Calculated properties

When Nb1 O8 Sc2 Ta1 (No. 5) is calculated with PBE, the mean Sc-site bond distance (CN = 8) is 2.263 Å.